Simulation summary

formula & case & functional & remark & result \\
\hline
substitutional Ag at the Ni site 0.7 Å below the Si-terminated NiSi$_{2}$(111) surface & relaxed Ag position: off-site & r2SCAN+rVV10 on rescaled rev-vdW-DF2 geometries & the same calculation in rev-vdW-DF2 missed its lab check on pure metals; reference state: metastable, as a structure with a displaced host atom lies lower & segregation energy (from the like site 3.8 Å deep, negative if this site is favored) -1.31 eV \\
amorphous Si$_{36}$N$_{22}$C$_{28}$H$_{54}$ (SiCN:H, [H] = 39 at.%) & reaction Si-C + H2O → Si-OH + H-C of one molecule with one Si-C bond, at one 1.91 Å Si–C bond selected for a low transition-state energy, attacked Si coordinated by 1 N and 3 C, leaving C by 4 Si at 99°, 102° and 108° to that bond & transition-state theory on r2SCAN+rVV10 & not checked against measurements; the glass is a bond-switching model; other bonds change too; the highest of 3 saddles; rough, as the saddle's unstable mode wasn't resolved; no tunnelling or back reaction & log10 of the prefactor in s⁻¹ (including the zero-point term, 900 °C) 11.3 \\
SiCl$_{3}$F(ads) → SiCl$_{3}$(ads) + F(ads) on CoSi(100) with mixed Co/Si termination & - & rev-vdW-DF2 & not checked against measurements & reaction energy (each species adsorbed separately) -0.75 eV \\
B substituting for Si at the coincidence interface of Si-terminated NiSi2(111) with Ti-terminated TiN(111) & one solute atom per 0.88 nm², matched at 7:12 surface cells, rotated by 10.9°, TiN strained by -2.8% and -2.8% & DFT-PBEsol & not checked against measurements; an idealized interface, with no sites tried inside the TiN & segregation energy from a substitutional site in bulk NiSi2 (negative if bound) (most stable site) -0.80 eV \\
amorphous oxide with a metal composition of In:Ga:Zn = 4:1:1 & O atom (neighbours Ga at 1.83 Å (which has 5 O), Zn at 1.94 Å (5 O), Zn at 2.10 Å (5 O), In at 2.17 Å (6 O)), non-defective cell, melt-quench realization 2, spectrum broadened by 1 eV, photon energies calibrated using the experimental ZnO peak & r2SCAN with a full core hole & such values missed their lab check; a learned potential made the glass & onset of the O K-edge absorption (where the cross-section reaches 0.25 Mb) 532.11 eV; centroid of the O K-edge absorption (over 528 to 548 eV) 539.18 eV; peak energy of the O K-edge absorption (1st of 3 peaks) 533.7 eV; peak energy of the O K-edge absorption (2nd of 3 peaks) 535.7 eV; peak energy of the O K-edge absorption (3rd of 3 peaks) 542.0 eV \\
CH$_{3}$C(O)CHC(CH$_{2}$)O_ads on molybdenum (111) & - & r2SCAN+rVV10//rev-vdW-DF2 & the same calculation in rev-vdW-DF2 missed its lab check & formation energy (against CH4(g), H2O(g) and H2(g)) 2.81 eV \\
Si-I & Zn-Cu pair (Zn$_{\mathrm{Si}}$–Cu$_{\mathrm{i}}$), charge 0, spin 1/2, about Cs symmetry, nucleus: Si with 4 Si at 2.36 to 2.37 Å, 2.36 Å from the atom with the most spin, mean of 2 alike & DD-PBE0 on HSE06 geometries & - & net spin on the atom (in its Voronoi cell) 0.031 electrons \\
gas-phase dissociation Ge(iPr)Cl3⁻ → Ge(iPr)Cl2⁻ + Cl & - & ωB97M-V//ωB97X-D3(BJ) & not checked against measurements & dissociation energy at 0 K 2.38 eV \\
NH$_{3}$-assisted hydrolysis of the W–O bond in the WO$_{3}$ cluster model WO$_{2}$(OH)-OWO$_{2}$OH in aqueous solution & 3 additional explicit water molecules, 1 M etchant, hydrolysis & ωB97M-V/C-PCM//B3LYP-D4 & this method missed its lab check; the change with temperature is unreliable; the metal has fewer neighbors than in many solids, so may react far more easily than its film; the metal may hold too few waters; ωB97M-V's barriers on metals are below measured ones; forms with a further bridge, which can be much lower, were left out & log10 of the Eyring rate per bond in s⁻¹ (80 °C, 1 mol/L of etchant) 3.7 \\
cleavage of adsorbed C$_{2}$H$_{6}$ into 2 surface-bound CH$_{3}$ fragments on the silicon-terminated (011) surface of PtSi (unit cell with b < a < c) & - & rev-vdW-DF2 & this method missed its lab check & activation barrier from the adsorbed reactant 1.92 eV; energy of the transition state relative to the gas-phase reactant 1.69 eV \\
aqueous oxidation of the Si-H bond of Si-H at a corner of a ten-atom cage cut from silicon and capped with H, as on a (111) face (a cluster model of silicon) by HO2⁻ & with 3 extra water molecules treated explicitly, 1 mol L⁻¹ etchant, oxidation via a multistep mechanism & B3LYP-D4/C-PCM & this method missed its lab check & Gibbs energy rise at 25 °C (between the two points that set ωB97M-V's barrier) 83.5 kJ/mol \\
gas-phase reaction HfCpCl3 + SiH(OSiH3)3 → HfHCpCl2 + SiCl(OSiH3)3 & second reactant: a molecular model of a hydride; surface modeled: silica & ωB97M-V//ωB97X-D3(BJ) & not checked against measurements; the saddle lies below the separated products; another of the model's groups binds in the highest saddle, which may lie too low & activation enthalpy at 298 K (from separated reactants, singlet path) 61.4 kJ/mol \\
amorphous oxide with a metal composition of In:Ga:Zn = 3:1:2 & Zn atom (bonded to 4 O at 1.91 to 2.12 Å), quenched, defect-free, sample ID 7 & HSE06 on r2SCAN geometries & such values missed their lab check; a learned potential made the glass & quadrupole coupling C_Q of ⁶⁷Zn 28.3 MHz \\
a-GaZnO (Ga:Zn = 5:1) & Ga atom (bonded to 4 O; 3.53 Å from the defect) at interstitial H (charge +1; as a hydroxyl; nearest metals Ga at 2.4 Å, Zn at 2.4 Å, Ga at 2.6 Å, Ga at 3.1 Å and Ga at 3.2 Å) & DFT (r2SCAN) & such values missed their lab check; a learned potential made the glass & quadrupole coupling C_Q of ⁷¹Ga 16.1 MHz; field-gradient asymmetry η 0.33 \\
pristine Ir(100) surface & removal of one surface atom as Ir(g), 1.18 nm² surface cell & rev-vdW-DF2//r2SCAN+rVV10 & not checked against measurements; an upper bound & removal energy (at the easiest site found, with any ligands taken from the surface) 8.44 eV \\
Br loss from MgClBr⁺ to give MgCl⁺ in the gas phase & - & ωB97M-V//ωB97X-D3(BJ) & not checked against measurements & dissociation energy at 0 K 1.06 eV \\